First-principles data

* V_O with NH added, near the amorphous HfO2/amorphous InGa3Zn2O8 interface, d_int = 0.7 Å (in a-InGa3Zn2O8, from interface #1): DFT-r2SCAN (remark: one site in one model; the glass itself may hold the carrier; the passivant doesn't stay bonded at the defect; the defect moves or rebonds away from this site; includes a wider rearrangement of the stack; the same calculation in HSE06 missed its lab check) transition level above valence band of amorphous InGa3Zn2O8 (+6/+5) 1.20 eV
* interstitial In atom in the vicinity of the a-Al2O3/a-InGa3Zn2O8 interface, d = 1.7 Å into a-InGa3Zn2O8 (interface 1), coordination 5 O for charge +3 and 3 O + 1 Zn for charge +1: DFT-HSE06 (remark: one site in one model; the glass itself may hold the carrier; includes a wider rearrangement of the stack; not converged with the cell's size; this method missed its lab check) transition level above valence band of amorphous InGa3Zn2O8 (+3/+1) 2.83 eV, transition level below conduction band of amorphous InGa3Zn2O8 (+3/+1) 0.03 eV, transition level above valence band of amorphous Al2O3 (+3/+1) 2.58 eV, transition level below conduction band of amorphous Al2O3 (+3/+1) 2.86 eV